Q: What does HSE give for Hg2Mg2SSe3 (#156)?
A: The theoretical bandgap energy is 1.25 eV.

Task: estimate the HSE result for Hg3MgSe3Te (#38).
Answer: theoretical minimum vertical band gap 0.429 eV and reciprocal of the direction-averaged inverse hole effective mass 0.111 m_0

Q: What does r²SCAN give for Ba5Bi2OSe (P4/mmm)?
A: The mean atomic volume is 38.1 Å³ per atom.

Q: What does GGA-PBEsol give for AgCu (#11)?
A: The K_0 is 138 GPa.

Q: What does GGA-PBEsol give for N2VZr (#156)?
A: The density of states within about 0.4 eV of the Fermi energy is 0.640 states/eV per atom.

Q: What does evGW@r2SCAN give for germanium disulphide (#14) (lattice parameters set to SiS2 values)?
A: The theoretical bandgap energy is 3.83 eV.
When unstrained GeS2 (phase not stated) is measured, the band gap is 3.4 eV.

Task: estimate the CHGNet 0.3.0 (machine-learned potential) result for Cu2MnO6Te (#146).
Answer: mean atomic volume 11.3 Å³ per atom

Q: What does DFT-LDA give for Ba2HgO4Sr (#10) (remark: doubtful)?
A: The reciprocal of the direction-averaged inverse hole effective mass is 0.907 m_0.

Task: estimate the DFT-LDA result for SrPbZn2Cl8 (I-4).
Answer: theoretical bandgap energy 4.00 eV

Task: estimate the rVV10 result for C18H10Cl2N2O4 (#14) (pressure: 1.5 GPa) (remark: without LO-TO splitting).
Answer: highest-frequency Γ mode without LO–TO splitting 3181 cm⁻¹

Q: What does AM05 give for FeInNV2 (#123) (lattice parameters set to FeCo2InN values)?
A: The density of states within about 0.2 eV of the Fermi energy is 0.921 states/eV per atom, the spin polarisation near the Fermi level is -5.01 % and the highest spin moment of any atom is 1.417 Bohr magnetons.

Task: estimate the MS-B86bl result for Co5MoPt6 (#71).
Answer: density of states within about 0.4 eV of the Fermi energy 0.733 states/eV per atom, spin polarisation near the Fermi level -37.68 % and highest spin moment of any atom 2.053 Bohr magnetons

Task: estimate the r2SCAN+SOC result for Ta2TiMo5 (I4/mmm).
Answer: formation energy -0.15 eV per atom

Task: estimate the r²SCAN result for In3Pt7 (#12).
Answer: lattice parameter a 14.58 angstrom, length of lattice vector b 4.081 angstrom, c lattice constant 5.723 angstrom, theoretical density 17.15 g/cm3, average nearest-neighbour interatomic distance 2.797 angstrom and lattice parameter β (conventional cell) 103.5 °

Task: estimate the PBEsol+D3(BJ) result for KLiO2Zn (#12) (under uniaxial strain of +1.2% in the [001] direction).
Answer: theoretical bandgap energy 2.33 eV

Q: What does PET-OMat-S (machine-learned potential) give for CdCuMn2 (#216)?
A: The K_0 is 85 GPa.

Task: estimate the GGA-PBEsol result for AlPd2Pt (#123) (lattice parameters set to PtPd2In values).
Answer: density of states within about 0.2 eV of the Fermi energy 0.847 states/eV per atom, average Fermi velocity 3.408 10⁵ m/s, Hill shear modulus 50.35 GPa, E_VRH 133.4 GPa, elastic stiffness coefficient c11 170.9 GPa and elastic stiffness coefficient c12 93.87 GPa

Q: What does r²SCAN give for ordered InAs0.5Sb0.5 (#216)?
A: The theoretical density is 5.557 g/cm3, the average nearest-neighbour interatomic distance is 2.708 angstrom and the lattice parameter a is 12.68 angstrom.

Q: What does GGA-PBEsol give for MoPt7 (#187)?
A: The formation energy is -0.10 eV per atom.

Task: estimate the PBEsol+D3(BJ) result for C2N2S3 (Pnma) (remark: doubtful: it includes the strain energy of another functional's geometry).
Answer: formation energy 0.38 eV per atom

Task: estimate the r²SCAN result for InNi8 (#139) (treated as non-magnetic).
Answer: mean atomic volume 11.4 Å³ per atom

Task: estimate the HSE result for CsVAs2O7 (C2) (+3% biaxial strain in the (010) plane).
Answer: highest spin moment of any atom 1.877 Bohr magnetons

Task: estimate the rVV10 result for S6Sn2Ta (#148) ([11-20], [0001] shear strain component = +0.75%).
Answer: density of states within about 0.2 eV of the Fermi energy 0.256 states/eV per atom, energy relative to the unstrained structure 0.038 meV/atom and tangential stress 0.070 GPa

Q: What does rVV10 give for Hf4SSe9V (#156)?
A: The net magnetic moment μ is 0.07 μB/atom.